Simulation summary

r²SCAN+D4 run on titanium nitride bromide (R-3m) (remark: or more) finished: electron mass in the heaviest direction = 50 mₑ